Calculated properties

Compound, System, Method, Remark, Segregation energy from a substitutional site in bulk WSi2 (negative if bound) (most stable site) [eV]
Ta substituting for W at the (112)[1-10] symmetric tilt grain boundary in C11b WSi2, one solute atom per 0.82 nm², RPBE, not checked against measurements, -0.58